Simulation summary

Compound; Case; Functional; Remark; Result
non-crystalline InGaZnO4; "O atom (bonded to 2 In, 1 Ga and 1 Zn; 2.83 Å from the defect) at interstitial H (charge -1; as H on metal; nearest metals In at 1.9 Å, In at 1.9 Å, Ga at 2.8 Å, Ga at 2.8 Å and Zn at 3.2 Å)"; LAK on r2SCAN geometries; "such values missed their lab check; a learned potential made the glass; usually not the lowest form at this charge; includes a lasting rearrangement of the glass"; NQCC C_Q for ¹⁷O 3.21 MHz
alpha-cristobalite SiO2 (101) surface, single silanol coverage 4.9 /nm²; reaction O-H* + SiMe3Cl + NMe3 → O-SiMe3* + NMe3·HCl (first ligand exchange), periodic surface cell, 1.63 nm²; rev-vdW-DF2//r2SCAN+rVV10; "r2SCAN+rVV10 missed its lab check on barriers; a lower path may exist; the relay never takes the proton"; "energy barrier measured from the adsorbed state 1.10 eV; transition-state energy relative to the separated reactants -0.29 eV; barrier for the back reaction of the adsorbed products 1.05 eV"